Relaxed structures from a DFT study of the Ga vacancy at the Ga core of the 30° Shockley partial in GaP (F-43m)

They can include metastable forms and reference structures, such as a clean host or a free molecule. Learned potentials proposed many of the starting structures, and made any amorphous part.

The defect in the dipole's cell (Ga287P288, net moment 1 μB), relaxed in r2SCAN:
575
Lattice="20.6184 -18.908 0.9328 19.5518 18.908 -0.8187 0 0 15.4207" pbc="T T T"
P 12.012 9.05 -0.337
Ga 27.625 9.813 -0.266
P 16.531 5.899 -0.169
Ga 25.44 6.672 -0.183
P 18.737 9.036 -0.156
P 25.41 9.028 -0.194
Ga 14.257 9.83 -0.223
P 14.28 12.196 -0.201
P 21.071 2.742 -0.05
Ga 16.597 3.542 -0.101
Ga 23.288 3.528 -0.07
P 23.223 5.887 -0.132
Ga 18.763 6.677 -0.136
Ga 20.964 9.816 -0.148
P 20.966 12.176 -0.121
Ga 16.525 12.971 -0.134
Ga 23.187 12.958 -0.146
P 16.591 15.332 -0.057
P 23.21 15.318 -0.078
Ga 18.832 16.133 -0.029
P 12.471 -0.445 0.144
P 18.978 -0.397 0.08
Ga 14.626 0.396 0.06
Ga 21.198 0.384 0.075
Ga 19.107 -2.755 0.183
Ga 12.494 -2.812 0.28
Ga 25.846 -2.751 0.256
P 28.169 -6.67 0.397
P 30.425 -3.455 0.403
Ga 10.317 -6.065 0.451
Ga 30.41 -5.843 0.49
P 10.347 -3.75 0.456
P 8.072 -6.75 0.574
Ga 5.863 -2.794 0.685
Ga 32.707 -2.765 0.785
P 5.906 -0.415 0.821
Ga 3.757 0.423 0.922
P 39.647 -0.406 1.044
P 32.999 -0.413 1.12
Ga 37.446 0.4 1.098
P 4.059 2.772 1.15
Ga 6.328 3.543 1.218
P 6.384 5.906 1.32
Ga 33.225 3.609 1.425
P 33.212 5.954 1.468
Ga 8.638 6.666 1.504
P 9.213 -0.605 1.616
P 10.985 2.697 1.628
P 31 2.899 1.628
Ga 28.768 6.696 1.635
P 28.75 9.049 1.643
Ga 10.891 9.869 1.567
Ga 31.032 0.607 1.668
Ga 13.213 3.533 1.739
P 13.16 5.895 1.664
P 26.558 5.9 1.738
Ga 15.398 6.682 1.744
P 15.382 9.045 1.719
Ga 24.298 9.81 1.741
Ga 26.609 3.543 1.799
P 19.882 5.889 1.8
Ga 22.106 6.671 1.794
P 22.077 9.029 1.776
Ga 17.619 9.824 1.769
P 17.633 12.185 1.797
P 24.293 12.167 1.764
Ga 19.864 12.97 1.816
P 17.723 2.747 1.85
P 24.407 2.743 1.861
Ga 19.948 3.531 1.864
P 19.916 15.331 1.892
Ga 22.142 16.129 1.878
P 15.651 -0.401 2.04
P 22.355 -0.399 2.004
P 28.995 -0.374 2.026
Ga 11.304 0.373 1.996
Ga 17.863 0.392 2.003
Ga 24.581 0.387 1.999
P 18.017 -16.14 2.106
Ga 20.239 -15.343 2.078
P 20.243 -3.54 2.117
Ga 15.779 -2.76 2.138
Ga 22.47 -2.757 2.127
P 20.299 -12.981 2.16
Ga 15.876 -12.18 2.214
Ga 22.53 -12.194 2.173
P 15.872 -9.825 2.242
P 22.554 -9.83 2.204
Ga 18.093 -9.042 2.202
P 18.071 -6.683 2.189
P 24.787 -6.681 2.228
Ga 20.296 -5.899 2.178
P 13.573 -3.566 2.224
P 26.998 -3.521 2.222
Ga 24.79 -9.045 2.251
Ga 13.613 -5.926 2.264
Ga 27.025 -5.886 2.301
Ga 9.19 -2.894 2.307
Ga 29.251 -2.73 2.294
P 29.278 -9.861 2.399
Ga 11.419 -9.085 2.371
P 11.405 -6.734 2.399
P 31.526 -6.657 2.459
Ga 6.957 -5.967 2.512
Ga 33.778 -5.897 2.65
P 6.975 -3.614 2.56
Ga 7.213 0.389 2.629
P 33.823 -3.534 2.731
Ga 36.091 -2.774 2.805
P 2.73 -0.409 2.855
Ga 0.531 0.403 2.907
P 36.318 -0.414 2.988
P 7.499 2.709 3.133
Ga 34.123 0.373 3.151
P 34.266 2.762 3.32
Ga 32.097 6.7 3.424
Ga 9.779 3.447 3.48
P 9.774 5.837 3.463
P 12.013 9.049 3.518
Ga 29.877 3.586 3.621
P 29.878 5.939 3.553
Ga 12.012 6.669 3.566
Ga 14.253 9.838 3.633
Ga 27.634 9.823 3.58
P 14.35 2.742 3.709
P 27.7 2.761 3.727
P 16.526 5.891 3.687
P 23.227 5.889 3.72
Ga 18.76 6.673 3.72
Ga 25.443 6.68 3.671
P 18.739 9.034 3.699
P 25.415 9.037 3.658
Ga 20.968 9.818 3.707
P 14.272 12.207 3.654
P 20.978 12.181 3.733
Ga 16.515 12.979 3.724
Ga 23.203 12.968 3.708
P 21.075 2.743 3.799
Ga 16.588 3.531 3.757
Ga 23.289 3.53 3.782
P 16.565 15.339 3.804
P 23.256 15.333 3.774
Ga 18.805 16.131 3.829
P 19.007 -0.403 3.921
Ga 14.475 0.391 3.938
Ga 21.216 0.385 3.909
P 21.334 -16.138 4.002
Ga 23.572 -15.34 4.017
Ga 19.117 -2.761 4.034
P 12.231 -0.42 4.041
P 25.705 -0.388 3.951
Ga 27.937 0.416 4.024
Ga 16.916 -15.341 4.056
P 16.967 -12.98 4.127
P 23.641 -12.979 4.104
Ga 19.188 -12.191 4.097
P 19.203 -9.829 4.127
Ga 21.431 -9.043 4.129
P 21.418 -6.682 4.114
Ga 16.953 -5.91 4.119
Ga 23.652 -5.898 4.143
P 16.902 -3.551 4.061
P 23.606 -3.538 4.074
Ga 12.44 -2.774 4.138
Ga 25.842 -2.741 4.124
Ga 25.883 -12.197 4.171
P 25.916 -9.83 4.192
Ga 14.757 -9.062 4.183
P 14.737 -6.705 4.175
P 12.544 -9.862 4.265
Ga 28.158 -9.039 4.3
P 28.17 -6.661 4.256
Ga 10.261 -5.908 4.314
P 10.223 -3.516 4.325
P 30.436 -3.429 4.284
P 8.063 -6.729 4.426
Ga 30.404 -5.813 4.354
Ga 5.935 -2.794 4.534
Ga 32.703 -2.588 4.625
P 6.186 -0.426 4.631
Ga 3.939 0.395 4.745
P 39.562 -0.407 4.914
P 32.703 -0.23 4.86
Ga 37.353 0.393 4.972
P 4.091 2.759 4.995
Ga 6.347 3.532 5.058
P 6.395 5.9 5.164
Ga 33.142 3.552 5.274
P 33.186 5.919 5.33
Ga 8.643 6.667 5.351
Ga 10.893 9.872 5.418
P 10.944 2.673 5.508
P 30.959 2.729 5.475
P 13.149 5.878 5.523
Ga 28.761 6.707 5.491
P 28.746 9.056 5.491
Ga 13.194 3.509 5.603
P 26.551 5.906 5.593
Ga 15.391 6.673 5.598
Ga 22.109 6.668 5.647
P 15.38 9.039 5.569
P 22.077 9.026 5.631
Ga 17.618 9.82 5.622
Ga 24.297 9.805 5.596
P 17.635 12.183 5.645
P 24.289 12.161 5.624
P 17.729 2.746 5.701
P 24.394 2.742 5.716
Ga 19.952 3.529 5.716
Ga 26.598 3.548 5.658
P 19.885 5.887 5.654
Ga 19.866 12.97 5.666
P 19.92 15.332 5.733
Ga 22.148 16.134 5.716
P 15.673 -0.406 5.837
Ga 17.879 0.39 5.823
Ga 24.522 0.38 5.837
Ga 20.223 -15.343 5.938
P 22.312 -0.407 5.856
P 29.213 -0.19 5.9
P 17.999 -16.145 5.967
P 20.293 -12.981 6.016
Ga 22.524 -12.187 6.03
P 18.063 -6.692 6.049
Ga 20.288 -5.906 6.035
P 13.576 -3.571 6.045
P 20.232 -3.547 5.976
Ga 15.781 -2.765 5.976
Ga 22.457 -2.764 5.98
Ga 11.178 0.364 6.047
Ga 15.854 -12.202 6.071
P 15.861 -9.841 6.102
P 22.553 -9.825 6.059
Ga 18.083 -9.052 6.06
Ga 24.791 -9.037 6.107
P 24.793 -6.67 6.084
Ga 13.616 -5.931 6.103
P 27.021 -3.487 6.076
Ga 29.253 -2.555 6.123
P 29.281 -9.86 6.25
Ga 11.418 -9.09 6.192
P 11.407 -6.739 6.189
Ga 27.034 -5.859 6.156
P 31.525 -6.655 6.307
Ga 6.952 -5.979 6.378
Ga 9.159 -2.892 6.375
Ga 33.765 -5.861 6.492
P 6.951 -3.63 6.453
P 33.798 -3.488 6.562
P 2.757 -0.402 6.641
Ga 36.062 -2.744 6.663
Ga 0.549 0.402 6.706
Ga 7.085 0.407 6.682
Ga 33.889 0.413 6.843
P 36.162 -0.38 6.857
P 7.463 2.737 7.01
P 9.158 -0.599 7.062
P 34.223 2.765 7.175
Ga 9.757 3.467 7.349
P 9.766 5.85 7.32
Ga 32.08 6.711 7.274
Ga 29.871 3.553 7.388
P 29.869 5.926 7.391
Ga 12.009 6.672 7.421
P 12.013 9.051 7.37
Ga 27.624 9.814 7.433
P 16.533 5.898 7.54
Ga 25.438 6.672 7.529
P 25.41 9.028 7.515
Ga 14.255 9.843 7.478
P 14.274 12.213 7.488
Ga 27.823 0.383 7.649
P 14.374 2.742 7.562
P 27.682 2.758 7.584
Ga 16.599 3.541 7.608
Ga 23.285 3.525 7.64
P 23.222 5.885 7.577
Ga 18.765 6.675 7.574
P 18.738 9.035 7.553
Ga 20.966 9.815 7.562
P 20.968 12.175 7.587
Ga 16.519 12.983 7.569
Ga 23.188 12.957 7.563
P 16.58 15.345 7.636
P 23.211 15.317 7.63
P 21.068 2.74 7.659
Ga 18.822 16.138 7.673
P 21.341 -16.14 7.845
P 18.971 -0.401 7.784
P 25.619 -0.4 7.782
Ga 14.63 0.396 7.77
Ga 21.189 0.382 7.771
Ga 16.886 -15.354 7.907
Ga 23.579 -15.344 7.859
P 23.644 -12.982 7.95
P 16.885 -3.546 7.918
P 23.592 -3.548 7.927
Ga 19.103 -2.759 7.89
P 12.474 -0.444 7.854
P 16.955 -12.99 7.983
Ga 19.178 -12.199 7.951
Ga 25.888 -12.207 8.018
P 19.199 -9.837 7.982
P 25.917 -9.837 8.044
Ga 14.745 -9.056 8.037
Ga 21.426 -9.05 7.984
P 14.722 -6.697 8.032
P 21.413 -6.69 7.968
Ga 16.941 -5.907 7.975
Ga 23.645 -5.906 7.994
Ga 12.494 -2.811 7.989
Ga 25.822 -2.749 7.957
P 12.524 -9.837 8.12
P 28.168 -6.665 8.108
P 30.42 -3.436 8.111
Ga 28.158 -9.044 8.151
Ga 10.316 -6.065 8.159
Ga 30.403 -5.819 8.197
P 10.347 -3.749 8.166
P 8.072 -6.75 8.278
Ga 5.864 -2.794 8.395
Ga 32.683 -2.685 8.512
P 5.907 -0.415 8.528
Ga 3.758 0.423 8.627
P 39.603 -0.4 8.736
Ga 37.381 0.396 8.763
P 32.838 -0.336 8.865
P 4.061 2.771 8.858
Ga 6.33 3.543 8.927
P 6.385 5.905 9.029
Ga 33.154 3.593 9.129
P 33.197 5.945 9.18
Ga 8.639 6.665 9.213
P 9.215 -0.606 9.326
P 10.986 2.696 9.338
P 30.942 2.879 9.332
Ga 28.756 6.716 9.328
P 28.744 9.064 9.343
Ga 10.892 9.866 9.272
Ga 13.214 3.532 9.448
P 13.161 5.894 9.373
Ga 15.399 6.684 9.45
P 15.382 9.047 9.419
Ga 26.605 3.541 9.515
P 19.884 5.888 9.511
P 26.554 5.902 9.452
Ga 22.109 6.669 9.505
P 22.079 9.028 9.487
Ga 17.619 9.826 9.475
Ga 24.3 9.81 9.452
P 17.632 12.188 9.498
P 24.294 12.167 9.474
Ga 19.864 12.972 9.522
P 28.852 -0.394 9.641
P 17.725 2.747 9.562
P 24.398 2.746 9.578
Ga 19.95 3.529 9.575
P 19.914 15.334 9.593
Ga 22.142 16.13 9.583
P 22.312 -0.406 9.714
Ga 11.306 0.372 9.708
Ga 17.869 0.392 9.714
Ga 24.518 0.388 9.694
P 18.001 -16.146 9.808
Ga 20.226 -15.348 9.784
P 20.232 -3.546 9.827
Ga 15.78 -2.76 9.848
Ga 22.457 -2.763 9.835
P 15.655 -0.4 9.751
P 20.292 -12.986 9.867
Ga 15.859 -12.187 9.923
Ga 22.524 -12.199 9.882
P 22.548 -9.837 9.913
Ga 18.086 -9.047 9.912
P 18.066 -6.688 9.899
P 24.776 -6.692 9.938
Ga 20.289 -5.904 9.887
P 13.574 -3.564 9.934
P 26.97 -3.538 9.925
Ga 30.92 0.61 9.931
P 15.866 -9.83 9.952
Ga 24.784 -9.053 9.96
Ga 13.613 -5.925 9.973
Ga 27.012 -5.897 10.009
Ga 9.191 -2.895 10.018
Ga 29.203 -2.706 9.967
P 29.279 -9.862 10.106
Ga 11.418 -9.082 10.079
P 11.405 -6.731 10.107
P 31.53 -6.661 10.156
Ga 6.958 -5.969 10.22
Ga 33.782 -5.903 10.347
P 6.975 -3.615 10.269
Ga 7.213 0.388 10.338
P 33.836 -3.541 10.416
Ga 36.1 -2.774 10.511
P 2.723 -0.408 10.554
Ga 0.521 0.403 10.594
P 36.328 -0.414 10.699
Ga 34.134 0.368 10.755
P 7.499 2.708 10.843
P 34.248 2.755 11.013
Ga 32.097 6.718 11.128
Ga 9.779 3.445 11.19
P 9.773 5.835 11.172
P 12.013 9.045 11.225
Ga 29.884 3.689 11.27
P 29.86 6.013 11.257
Ga 12.011 6.666 11.275
Ga 14.257 9.828 11.338
Ga 27.634 9.825 11.291
P 14.35 2.743 11.42
P 27.726 2.755 11.435
P 16.526 5.893 11.396
P 23.228 5.89 11.435
Ga 18.76 6.674 11.429
Ga 25.445 6.681 11.383
P 18.738 9.036 11.407
P 25.416 9.039 11.371
Ga 20.967 9.819 11.416
P 14.278 12.194 11.353
P 20.977 12.182 11.441
Ga 16.52 12.971 11.431
Ga 23.202 12.969 11.417
P 21.075 2.744 11.517
Ga 16.588 3.532 11.467
Ga 23.29 3.53 11.497
P 16.578 15.332 11.506
P 23.254 15.334 11.482
Ga 18.816 16.13 11.535
P 19.007 -0.401 11.64
Ga 14.478 0.392 11.649
Ga 21.214 0.387 11.634
Ga 27.807 0.373 11.593
P 21.331 -16.139 11.704
Ga 23.57 -15.342 11.723
Ga 19.117 -2.759 11.747
P 25.609 -0.406 11.655
Ga 16.902 -15.348 11.754
P 16.962 -12.984 11.833
P 23.64 -12.981 11.812
Ga 19.184 -12.196 11.803
P 19.199 -9.833 11.836
Ga 21.427 -9.049 11.837
P 21.411 -6.689 11.824
Ga 16.955 -5.907 11.829
P 16.903 -3.549 11.773
P 23.588 -3.55 11.785
Ga 12.442 -2.774 11.849
Ga 25.819 -2.758 11.82
P 12.234 -0.42 11.752
Ga 25.882 -12.2 11.879
P 25.915 -9.833 11.901
Ga 14.76 -9.053 11.891
P 14.739 -6.698 11.885
Ga 23.643 -5.909 11.851
P 12.547 -9.847 11.975
Ga 28.159 -9.045 12.008
P 28.172 -6.667 11.961
Ga 10.262 -5.907 12.024
P 10.223 -3.515 12.036
P 30.44 -3.444 11.962
P 8.063 -6.727 12.137
Ga 30.413 -5.832 12.05
Ga 5.935 -2.795 12.244
P 6.183 -0.426 12.339
Ga 32.735 -2.737 12.351
Ga 3.934 0.395 12.449
Ga 31.014 0.616 12.424
P 39.588 -0.409 12.616
P 33.077 -0.412 12.72
Ga 37.394 0.401 12.662
P 4.088 2.758 12.703
Ga 6.346 3.531 12.767
P 6.393 5.898 12.873
Ga 33.194 3.612 12.966
P 33.213 5.957 13.034
P 31.001 2.862 13.143
Ga 8.643 6.663 13.061
Ga 10.893 9.862 13.128
P 10.943 2.672 13.219
P 13.148 5.878 13.234
Ga 28.756 6.729 13.208
P 28.745 9.073 13.211
Ga 13.193 3.508 13.314
Ga 26.613 3.54 13.348
P 26.557 5.902 13.307
Ga 15.391 6.672 13.308
P 15.379 9.037 13.28
P 22.076 9.029 13.342
Ga 17.618 9.818 13.332
Ga 24.297 9.807 13.308
P 24.288 12.163 13.335
P 17.728 2.749 13.414
P 24.407 2.745 13.434
Ga 19.951 3.531 13.429
P 19.884 5.89 13.365
Ga 22.108 6.67 13.358
P 17.636 12.18 13.356
Ga 19.867 12.969 13.376
P 19.922 15.331 13.445
Ga 22.15 16.134 13.427
P 29.088 -0.337 13.5
Ga 17.88 0.393 13.54
Ga 20.228 -15.341 13.642
P 15.674 -0.405 13.55
P 22.322 -0.403 13.587
Ga 24.532 0.387 13.575
P 18.004 -16.14 13.665
P 20.294 -12.98 13.723
Ga 22.524 -12.189 13.738
Ga 20.292 -5.901 13.746
P 20.236 -3.543 13.69
Ga 15.782 -2.763 13.688
Ga 22.461 -2.761 13.696
Ga 15.874 -12.178 13.777
P 15.872 -9.823 13.812
P 22.551 -9.828 13.769
Ga 18.092 -9.042 13.77
Ga 24.789 -9.045 13.817
P 18.068 -6.683 13.76
P 24.787 -6.68 13.793
Ga 13.618 -5.927 13.813
P 13.578 -3.568 13.756
P 27 -3.519 13.777
Ga 29.239 -2.681 13.816
Ga 11.176 0.363 13.757
Ga 11.421 -9.082 13.902
P 11.409 -6.733 13.9
Ga 27.027 -5.886 13.862
P 29.28 -9.865 13.96
P 31.531 -6.666 14.015
Ga 6.952 -5.98 14.091
Ga 9.158 -2.892 14.086
Ga 33.786 -5.92 14.212
P 6.95 -3.631 14.165
P 33.84 -3.559 14.285
Ga 36.1 -2.774 14.38
P 2.764 -0.402 14.352
Ga 0.56 0.404 14.417
Ga 7.08 0.407 14.392
P 36.316 -0.41 14.592
Ga 34.131 0.427 14.649
P 7.46 2.737 14.72
P 9.155 -0.599 14.771
P 34.259 2.785 14.872
P 9.765 5.849 15.031
Ga 32.1 6.727 14.981
Ga 9.755 3.466 15.059
Ga 29.901 3.597 15.09
P 29.885 5.949 15.108
Ga 12.008 6.671 15.133
P 14.372 2.742 15.273
P 27.725 2.774 15.289
Ga 27.925 0.424 15.415
P 25.71 -0.393 15.499
P 21.341 -16.138 15.554
Ga 16.923 -15.34 15.618
Ga 23.58 -15.343 15.569
P 16.889 -3.542 15.63
P 23.609 -3.538 15.64
P 16.969 -12.978 15.691
P 23.644 -12.982 15.66
Ga 19.191 -12.191 15.662
Ga 25.889 -12.208 15.729
P 19.206 -9.829 15.692
Ga 14.752 -9.048 15.748
Ga 21.434 -9.043 15.695
P 14.726 -6.69 15.743
P 21.421 -6.683 15.679
Ga 16.946 -5.902 15.686
Ga 23.654 -5.899 15.706
P 12.53 -9.826 15.831
P 25.917 -9.838 15.754
Ga 28.159 -9.049 15.863
